According to r²SCAN, the (152) surface plane of Mg2CdZn2Se5 (magnesium cadmium zinc selenide) (Imm2, orthorhombic) has a surface energy of 0.45 J/m2.